Computed values

Crystal & Case & Theory & Remark & ¹⁷O isotropic hyperfine coupling constant [MHz] & Smallest-magnitude principal value of the ¹⁷O hyperfine tensor [MHz] & Principal ¹⁷O hyperfine coupling constant of intermediate magnitude [MHz] & Largest-magnitude principal value of the ¹⁷O hyperfine tensor [MHz] \\
\hline
amorphous InGaZnO4 of low density (5.24 g/cm³) & O atom (neighbours Ga at 1.84 Å (which has 3 O), Zn at 1.88 Å (4 O), In at 2.15 Å (6 O), In at 2.61 Å (7 O); 2.95 Å from the defect) at an O vacancy (charge +1; the missing O was bonded to 1 In, 2 Ga and 1 Zn; nearest metals Ga at 1.8 Å, Ga at 1.9 Å, In at 2.7 Å, Zn at 2.9 Å and Zn at 3.7 Å) & LAK on r2SCAN geometries & not checked against measurements; a learned potential made the glass; this form is never the stable one in HSE06 & -49.4 & -38.0 & -38.5 & -71.5 \\
Ga$_2$O$_3$ in the amorphous state & O atom (neighbours Ga at 1.86 Å (which has 5 O), Ga at 1.86 Å (5 O), Ga at 1.90 Å (5 O); H at 2.23 Å; 2.23 Å from the defect) at interstitial H (charge 0; as unbonded H; nearest metals Ga at 2.4 Å, Ga at 2.7 Å, Ga at 2.8 Å, Ga at 2.9 Å and Ga at 3.0 Å) & HSE06 on r2SCAN geometries & a learned potential made the glass; this form is never the stable one in HSE06 & -42.9 & -32.9 & -33.1 & -62.6 \\
amorphous Ga-Zn oxide (Ga:Zn = 1:1) & O atom (neighbours Ga at 1.83 Å (which has 3 O), Ga at 1.85 Å (4 O), Zn at 1.91 Å (4 O); 2.95 Å from the defect) at an O vacancy (charge +1; the missing O was bonded to 1 Ga and 2 Zn; nearest metals Ga at 1.8 Å, Zn at 2.1 Å, Zn at 2.2 Å, Ga at 2.9 Å and Ga at 3.3 Å) & DFT-r2SCAN & not checked against measurements; a learned potential made the glass; this form is never the stable one in HSE06 & -105 & -95.0 & -96.0 & -124 \\
amorphous gallium zinc oxide with an atomic Ga:Zn ratio of 1:5 & O atom (neighbours Ga at 1.85 Å (which has 3 O), Ga at 1.88 Å (4 O), Zn at 1.93 Å (4 O); 3.45 Å from the defect) at an O vacancy (charge +1; the missing O was bonded to 1 Ga and 2 Zn; nearest metals Ga at 1.8 Å, Zn at 2.0 Å, Zn at 2.7 Å, Zn at 2.8 Å and Zn at 2.8 Å) & HSE06 on r2SCAN geometries & not checked against measurements; a learned potential made the glass; this form is never the stable one in HSE06 & -39.3 & -29.8 & -30.1 & -58.0 \\
amorphous In-Ga-Zn oxide (In:Ga:Zn = 4:1:1) & O atom (neighbours Ga at 1.91 Å (which has 5 O), Ga at 2.05 Å (4 O), In at 2.10 Å (5 O), In at 2.24 Å (6 O); 2.73 Å from the defect) at an O vacancy holding one H (charge 0; as H on metal; the missing O was bonded to 3 In and 1 Zn; nearest metals In at 1.9 Å, Ga at 1.9 Å, In at 2.5 Å, In at 3.0 Å and Zn at 3.0 Å) & LAK on r2SCAN geometries & not checked against measurements; a learned potential made the glass; the structure isn't a minimum in HSE06; it may ionize in a larger cell; this form is never the stable one in HSE06 & -32.7 & -25.3 & -25.4 & -47.6 \\
amorphous indium gallium oxide with an atomic In:Ga ratio of 1:2 & O atom (neighbours Ga at 1.82 Å (which has 4 O), Ga at 1.88 Å (4 O), In at 2.15 Å (4 O); 2.87 Å from the defect) at an O vacancy (charge +1; the missing O was bonded to 1 In and 3 Ga; nearest metals In at 2.0 Å, Ga at 2.1 Å, Ga at 2.2 Å, Ga at 2.4 Å and Ga at 3.1 Å) & LAK on r2SCAN geometries & not checked against measurements; a learned potential made the glass; this form is never the stable one in HSE06 & -114 & -102 & -103 & -136 \\
amorphous In-Ga-Zn oxide (In:Ga:Zn = 1:1:2) & O atom (neighbours Ga at 1.81 Å (which has 3 O), Zn at 1.99 Å (4 O), In at 2.10 Å (6 O); 2.8 Å from the defect) at an O vacancy (charge +1; the missing O was bonded to 2 Ga and 1 Zn; nearest metals Ga at 1.5 Å, Ga at 1.8 Å, Zn at 2.0 Å, In at 3.2 Å and Zn at 3.2 Å) & LAK on r2SCAN geometries & not checked against measurements; a learned potential made the glass; the structure isn't a minimum in HSE06; this form is never the stable one in HSE06 & -23.9 & -12.4 & -13.1 & -46.2 \\
amorphous In-Ga-Zn oxide (In:Ga:Zn = 3:1:2) & O atom (neighbours Zn at 2.01 Å (which has 4 O), Zn at 2.04 Å (4 O), In at 2.12 Å (5 O), In at 2.26 Å (6 O); H at 2.17 Å; 2.17 Å from the defect) at interstitial H (charge 0; as H on metal; nearest metals Zn at 1.8 Å, In at 2.3 Å, In at 2.8 Å, Zn at 3.0 Å and Ga at 3.1 Å) & LAK on r2SCAN geometries & a learned potential made the glass; the structure isn't a minimum in HSE06; this form is never the stable one in HSE06 & -66.0 & -36.0 & -37.0 & -123 \\
amorphous In-Zn oxide (In:Zn = 1:3) & O atom (neighbours Zn at 1.97 Å (which has 4 O), Zn at 2.05 Å (4 O), In at 2.15 Å (4 O), In at 2.21 Å (6 O); 3.51 Å from the defect) at an O vacancy (charge +1; the missing O was bonded to 1 In and 3 Zn; nearest metals In at 1.9 Å, Zn at 2.0 Å, Zn at 2.1 Å, Zn at 2.3 Å and Zn at 3.4 Å) & DFT-r2SCAN & not checked against measurements; a learned potential made the glass; it may ionize in a larger cell; this form is never the stable one in HSE06 & -29.5 & -23.1 & -23.3 & -42.1 \\
amorphous In-Ga-Zn oxide (In:Ga:Zn = 1:3:6) & O atom (neighbours Ga at 1.85 Å (which has 4 O), Zn at 2.07 Å (5 O), In at 2.26 Å (5 O), Zn at 2.41 Å (4 O); 2.43 Å from the defect) at an O vacancy (charge +1; the missing O was bonded to 1 Ga and 2 Zn; nearest metals Zn at 1.6 Å, Ga at 1.8 Å, Zn at 2.4 Å, Zn at 2.6 Å and Ga at 2.8 Å) & HSE06 on r2SCAN geometries & not checked against measurements; a learned potential made the glass; this form is never the stable one in HSE06 & -51.7 & -37.0 & -37.1 & -81.0 \\